First-principles data

- As<sub>5</sub>Se<sub>8</sub> (No. 216): r²SCAN+rVV10 calculated density 4.99 g/cm³, energy relative to the most stable decomposition products 92 meV per atom, cohesive energy of the solid 2.88 eV per atom, electronic density of states at the Fermi level N(E<sub>F</sub>) 0.28 per eV per atom